First-principles data

crystal; symmetry; system; theory; remark; result
Cd2InAl3O8; Cm; gold atom occupying a cadmium lattice site (site 2 of 2), 1 of 4 replaced; DFT-PBEsol; -; "total magnetic moment per cell 1 Bohr magnetons; maximum local spin moment 0.272 Bohr magnetons"
β-trisilicon tetranitride; -; niobium atom occupying a silicon lattice site, 4.17% Nb-doped; DFT-PBEsol; -; total magnetic moment per cell 1 Bohr magnetons
Fe3GaSn2; P6/mmm; neutral tin-on-gallium antisite, 36 atoms per supercell; DFT-PBEsol; doubtful; "total magnetic moment per cell 0.087 Bohr magnetons; maximum local spin moment 1.928 Bohr magnetons"
AcOH; R-3m; neutral Ac vacancy, 24-atom cell; DFT-PBEsol; -; "total magnetic moment per cell 3 Bohr magnetons; maximum local spin moment 0.336 Bohr magnetons"
FeSi2; Cmce; Ta substituting for Fe (site 2 of 2), 1 in 16; DFT-r2SCAN; -; "total magnetic moment per cell 1 Bohr magnetons; maximum local spin moment 0.654 Bohr magnetons"
NaBeSb; P6_3/mmc; silicon atom occupying an antimony lattice site, 1 of 8 replaced; DFT-HSE06; doubtful; "total magnetic moment per cell 0.000 Bohr magnetons; maximum local spin moment 0.000 Bohr magnetons"
Ga5AlN4P2; P3; germanium atom occupying a nitrogen lattice site (next to 1 Al and 3 Ga), 1 of 12 replaced; DFT-PBEsol; doubtful; "total magnetic moment per cell 0.370 Bohr magnetons; maximum local spin moment 0.061 Bohr magnetons"
Sr2HgO2Br2; C2/m; neutral strontium vacancy defect, 28 atoms per supercell; DFT-PBEsol; doubtful: the moment doesn't fit the electron count, so bands are partly filled on this k-mesh; "total magnetic moment per cell 1.865 Bohr magnetons; maximum local spin moment 0.345 Bohr magnetons"